Simulation summary

Crystal & System & Theory & Remark & ΔE$_{seg}$ (bulk interstitial reference in CoSi, negative = segregation favored) [eV] \\
\hline
interstitial H at the coincidence interface of B20 CoSi(001) with bcc Ta(110) & most strongly binding interstitial site, one solute atom every 1.15 nm², supercell of 6:15 surface cells, 1° in-plane rotation, 2.7% and -3.2% strain on the Ta side & r²SCAN & not checked against measurements; an idealized interface, with no sites tried inside the Ta; the host has moments that may be an artifact; the interface was relaxed in a higher electronic state & -1.37 \\